DFT results

## zinc-blende GeSi (F-43m), Ce on Ge's site, with the pure elements as reservoirs
r²SCAN with HSE06 band edges results
remark: not converged with the cell's size; not checked against measurements
formation energy with the Fermi level at midgap: 2.35 eV
defect charge state q (EF at midgap): -1 e

## the gas-phase reaction Zr(vinyl)Cl3 → ZrHCl3 + C2H2
r²SCAN-D4//PBE0-D3(BJ) results
remark: not checked against measurements
heat of reaction at 298 K (ΔH, negative if exothermic): 212.3 kJ mol⁻¹